crystal, space group, case, functional, result
CoNiIr, "P3m1, no. 156", -, SevenNet-0 (machine-learned potential), atomic volume 12.4 Å³ per atom
Mo3IrPtAl3, "P3, no. 143", "ordering with P3 symmetry, 58% of pairs unlike", mBEEF, N(E) within ~0.4 eV of E_F 0.743 states/eV per atom
CuInSn, "F-43m, no. 216", -, PET-MAD-S 1.6 (machine-learned potential), formation energy from the elements -0.02 eV atom⁻¹
AgTlVF6, "F-43m, no. 216", "under biaxial strain of -4.5% in the (111) plane, other dimensions fixed", DFT (PBEsol), theoretical E_g 0.00 eV